Simulation summary

[DD-r2SCAN] wurtzite GaN [P63mc], B-for-Ga substitution next to a H interstitial defect (B_Ga–H_i), lowest-energy configuration for each charge state (remark: not checked against measurements): lowest principal elastic dipole moment at charge +1 and E_F = E_v (positive sign: defect expands the lattice) = -13.6 eV, middle principal elastic dipole moment at charge +1, Fermi level at VBM (sign convention: positive expands the crystal) = -9.5 eV, largest eigenvalue of the defect force-dipole tensor at charge +1, with the Fermi level at the valence band edge (positive when the defect expands the lattice) = 5.5 eV
[DFT (PBEsol)] wurtzite-type AlN with neodymium substituted on 4.17% of the cation sites, unstressed, disorder represented by a single Al46Nd2N48 quasirandom cell (remark: the same calculation in r2SCAN+rVV10 missed its lab check): thickness coupling coefficient kt² = 7.7 %
[r2SCAN meta-GGA] Hf [P63/mmc], P on Hf's site at the I2 stacking fault on (0001) (remark: this method missed its lab check): Δγ per 1% of sites (dilute random solution estimate) = -26.1 mJ/m²
[r2SCAN ΔSCF on r2SCAN+rVV10 geometries] monoclinic HfO2(-111) hydroxylated to 2.3 bridged and 2.3 terminal OH groups/nm², Si atom (bonded to 3 O and C, and to O of the surface) of intact adsorbed Si(nPr)(OMe)3, adsorbate coverage of 0.76 per nm² (remark: its lab check passed, but had no case like this): Si 2p3/2 core ionization energy (relative to the vacuum level of the surface with no adsorbate, calibrated using one experimental peak) = 107.08 eV